Simulation summary

Sr₃Pd₄Bi₂Sb₂ in P3̄m1 was studied in SevenNet-l3i5 (machine-learned potential), where its shear modulus (Hill average) equals 16.80 GPa, its Young's modulus (Hill average) equals 45.75 GPa, its elastic constant C11 equals 90.74 GPa, its elastic constant C12 equals 51.05 GPa, its elastic constant C13 equals 46.10 GPa and its elastic constant C33 equals 53.91 GPa.
the LiMgBN₂ (100) surface in I4̄m2 (thickness t = 15.1 Å) was studied in SevenNet-0 (machine-learned potential), where its surface energy equals 0.61 J/m².
Within HSE, a neutral vacant hafnium site (next to 3 C and 3 N) in HfZrCN in P3m1 (32 atoms per supercell, pure elements as reference) (remark: doubtful: it includes the strain energy of another functional's geometry) is found to have a formation energy of 7.29 eV.
CoIr₇Ge₈ in R3 was studied in r²SCAN, where its energy of mixing from CoGe and IrGe in the P213 structure equals 12.13 meV/atom.
Within r2SCAN+D3(BJ)-ATM, the ZnSeF (100) surface in C2 (thickness t = 17.0 Å) (remark: doubtful: it includes the strain energy of another functional's geometry) is found to have a surface energy of 0.40 J/m².
Within HSE, the Co₂AuCu₃Sn₆ (112̄0) surface in P312 (thickness t = 3.5 Å) is found to have a calculated band gap of 0.00 eV.
Within GGA-PBEsol, Ta₃Ir₅ in Pbam is found to have a formation energy of -0.59 eV per atom.
Within Stillinger-Weber (force field), ZnCdHg₃STe₄ in Cm (remark: doubtful: the cell and its end members may not have kept one structure) is found to have an energy of mixing from Cd2Hg3STe4 and Zn2Hg3STe4 in the R3m structure of 0.359 meV/atom.
A neutral vacant gold site (next to 6 Au, 4 Ni and 4 Zn) in NiAu₄Zn₃ in P4/mmm (32-atom supercell) was studied in WC, where its density of states within about 0.4 eV of the Fermi level equals 0.478 states/eV per atom.
Within GGA-PBEsol, Tl₂MnSnBr₆ in R3̄ is found to have a volume of 31.8 Å³ per atom.
the SrAg₂SbAs (100) surface in P4/nmm (thickness t = 9.2 Å) was studied in GGA-PBEsol, where its calculated band gap equals 0.00 eV.
the Zn₂InSb₂ (112̄0) surface in P3̄m1 (thickness t = 8.6 Å) was studied in GGA-PBEsol, where its surface energy equals 0.48 J/m².
the CoNi₄ (001) surface in I4/m (thickness t = 3.5 Å) was studied in HSE (remark: doubtful: the cells may be in different spin or electronic states, so their differences needn't come from the stated change), where its work function equals 4.36 eV.
Within SCAN+rVV10, the Co₂NiCu₃ (112̄0) surface in P3m1 (thickness t = 7.4 Å) is found to have a magnetic moment of 0.71 μB per atom.
Within GGA-PBEsol, Fe₄Co₃ in I4/mmm is found to have a volume of 11.0 Å³ per atom.
Sn₃GeO₄ in P1 was studied in SevenNet-0 (machine-learned potential) (remark: doubtful: it includes the strain energy of another functional's geometry), where its energy of mixing from GeO and SnO in the Pca21 structure equals -7.919 meV/atom.
Within PBEsol+DMFT, mullite-type Bi₂Fe₄O₉ (remark: not the ground state) is found to have a largest lasting moment of a d shell in the paramagnet of 4.716 μB and a largest instantaneous moment of a d shell of 4.742 μB.
Within MACE-MPA-0 (machine-learned potential), Ti₂FeIr₂PdZnGa in I2₁2₁2₁ is found to have a bulk modulus of 184 GPa.
NiB in Cmcm was studied in r²SCAN, where its lattice constant a equals 2.917 Å, its lattice constant b equals 7.310 Å, its lattice constant c equals 2.964 Å, its density equals 7.305 g/cm³, its mean distance to the nearest neighbour equals 1.935 Å and its shortest distance between two atoms equals 1.784 Å. Experimentally, it has a = 2.93 Å (oC8, on the paper's own axes) and a density of 7.17 g/cm³ (orthorhombic, theoretical density from lattice).
Within r2SCAN+rVV10, CoNiGe in P6̄2m is found to have a density of states within about 0.2 eV of the Fermi level of 0.882 states/eV per atom.
A tin-for-gallium substitution in FeRhCoGa in F4̄3m (substituted fraction x = 1/8) was studied in r²SCAN, where its substitution energy equals 0.93 eV.
BaSrNiO4 in Cmcm was studied in GGA-PBEsol, where its density of states within about 0.4 eV of the Fermi level equals 0.928 states/eV per atom, its spin polarisation near the Fermi level equals -20.59 %, its largest spin moment on one atom equals 0.238 μB and its energy of mixing from Ba2NiO4 and Sr2NiO4 in the I4/mmm structure equals 10.29 meV/atom.
A neutral vacant aluminum site in SrAl₂Te₄ in I422 (28-atom supercell) was studied in r²SCAN, where its mean outward shift of the defect site's first shell of neighbours equals -0.228 Å and its largest shift of a host atom equals 0.766 Å.
Tl3In3Ga2C6 in Pm was studied in r²SCAN, where its mean distance from Ga to its 3 nearest neighbours equals 2.120 Å and its mean distance from Tl to its 3 nearest neighbours equals 2.323 Å.